Task: estimate the r²SCAN+rVV10//rev-vdW-DF2 result for MoHCl₃(ads) → MoCl₃(ads) + H(ads) on the Mo(110) surface (remark: the same calculation in rev-vdW-DF2 missed its lab check; further bonds break past the saddle).
Answer: transition-state energy relative to the adsorbed reactant 0.65 eV

Q: What does RPBE on r²SCAN+rVV10 geometries give for one Mo atom adsorbed on free-standing monolayer h-BN with a six-atom (one-ring) hole whose 6 rim atoms are each capped by one H (remark: the same calculation in r2SCAN+rVV10 missed its lab check; a lower state that displaces an atom of the sheet isn't counted)?
A: The binding energy at the most stable site, relative to the free atom (positive = bound) is -0.08 eV and the energy of the lowest-energy site referenced to the adatom on the pristine sheet is -0.04 eV.

Q: What does rev-vdW-DF2//r²SCAN+rVV10 give for the reaction Si-H* + Hf(NEtMe)4 → Si-Hf(NEtMe)3* + HNEtMe (ligand exchange on a hydrogen-ended surface) on Si(100)-(2×1)-H with singly H-terminated dimer atoms (1.18 nm² cell) (remark: not checked against measurements)?
A: The adsorption energy prior to reaction, negative for binding is -0.78 eV, the reaction energy after desorption of the gaseous product, relative to the separated reactants is -0.03 eV, the reaction energy at the most stable site found, from separated reactants to separated products is -0.29 eV, the reaction energy to the adsorbed product state, referenced to the separated reactants, before desorption is -0.30 eV and the desorption energy of the volatile product is 0.27 eV.

Task: estimate the r2SCAN result for an O atom (bonded to 1 In and 2 Zn; 1.57 Å from the defect) at interstitial H (charge +1; as a hydroxyl; nearest metals Zn at 2.3 Å, Zn at 2.3 Å, Zn at 2.6 Å, Zn at 2.6 Å and In at 2.8 Å) in InGaZnO₄ (amorphous) (remark: such values missed their lab check; a learned potential made the glass).
Answer: ¹⁷O quadrupole coupling constant (C_Q) 4.37 MHz and quadrupolar asymmetry parameter ηQ 0.55

Q: What does LDA give for monoclinic (P21/c) ZrO2 with Lu on 6.25% of the cation sites and compensating vacancies on 1.56% of the O sites (stress-free, one quasi-random Zr30Lu2O63 cell) (remark: not checked against measurements)?
A: The energy relative to the polar orthorhombic Pca2_1 phase is -34.4 meV per formula unit.

Task: estimate the ωB97M-V//ωB97X-D3(BJ) result for e + Ru(PF₃)₄ → PF₃ + Ru(PF₃)₃+ + 2e (dissociative ionization, gas phase) (remark: not checked against measurements).
Answer: thermodynamic threshold energy at 0 K 9.04 eV

Task: estimate the HSE06 on r²SCAN+rVV10 geometries result for vacancy-compensated Y-doped ZrO₂ in the antipolar Pbca structure, 6.25% Y on cation sites, 1.56% V_O on O sites (clamped to the polar phase's (001) plane at -2% biaxial strain, in its own lowest orientation, one quasi-random Zr30Y2O63 cell) (remark: not checked against measurements).
Answer: highest occupied energy level vs. that of the ferroelectric Pca2_1 film, aligned on the anions -0.16 eV and lowest unoccupied level relative to that of the polar Pca21 film, aligned at the anions -0.05 eV

Task: estimate the transition-state theory with Eckart tunneling on ωB97M-V//ωB97X-D3(BJ) result for the formation of RhH(NH₂)Cl(PF₃)₂ from RhCl(PF₃)₂ and NH₃ by gas-phase oxidative addition (remark: this method missed its lab check on rates; may be far slower at low pressure; the pair may be trapped as a complex).
Answer: log10 of the per-collision reaction probability at 100 °C in the high-pressure limit -12.5, log10 of the per-collision reaction probability at 200 °C in the high-pressure limit -10.8, log10 of the per-collision reaction probability at 300 °C in the high-pressure limit -9.7 and log10 of the per-collision reaction probability at 400 °C in the high-pressure limit -8.9

Q: What does transition-state theory on optB88-vdW//r²SCAN+rVV10 give for the reaction Hf(OtBu)4 → C16H35HfO4* + H* (by C-H scission; Hf(OtBu)4 = tetrakis(tert-butoxo)hafnium) at a full inhibitor layer of acetylacetone (enol) (bound by Hacac → C5H7O2* + ½ H2; 2.7 per nm²) on bare Cu(111) (1.48 nm² cell, gas at 10 Pa) (remark: not checked against measurements; assumes that the H is carried off; the inhibitors move aside, over an unknown barrier; with estimated vibrations)?
A: The log10 of the site-normalized net reaction rate in s⁻¹ at 150 °C, with competing channels neglected is -10.8, the log10 of the site-normalized net reaction rate in s⁻¹ at 250 °C, with competing channels neglected is -9.8 and the log10 of the site-normalized net reaction rate in s⁻¹ at 350 °C, with competing channels neglected is -9.1.

Q: What does PBE0-D3(BJ)//ωB97X-D3(BJ) give for the gas-phase DEA pathway from Si₂H₅(NiPr₂) to the fragment anion SiH₃⁻ and its neutral counterpart SiH₂(NiPr₂) (parent molecule: (diisopropylamino)disilane) (remark: not checked against measurements)?
A: The thermodynamic threshold energy at 0 K is 1.71 eV.

Task: estimate the r2SCAN result for an O atom (bonded to 2 In and 1 Ga; 3.45 Å from the defect) at interstitial H (charge -1; as a hydroxyl; nearest metals In at 2.7 Å, In at 2.8 Å, In at 2.9 Å, Ga at 2.9 Å and Zn at 3.1 Å) in a-In–Ga–Zn–O with cation ratio In:Ga:Zn = 3:1:1 (remark: not checked against measurements; a learned potential made the glass; it may ionize in a larger cell; metals trap two of the electrons, and in HSE06 such forms are almost never as stable as charge +1; includes a lasting rearrangement of the glass; without the cell's charged background, about 0.2 eV higher per unit of positive charge; with the core hole its sign may differ).
Answer: O 1s BE shift (initial state only) vs. mean O BE of the defect-free film -0.11 eV and O 1s binding energy shift without final-state effects, relative to the same atom in the absence of the defect 0.17 eV

Q: What does HSE06 give for Al on Ga's site near the interface of amorphous HfO2 on amorphous InGa3Zn2O8 (3.0 Å into the amorphous InGa3Zn2O8 from interface 1) (remark: one site in one model; shallow levels aren't counted)?
A: The most stable charge state over the full EF range of the a-InGa₃Zn₂O₈ bandgap is 0.00 e.